DFT results

[DFT-r2SCAN] yttrium niobate (space group I4_1/amd): E_f = -3.34 eV per atom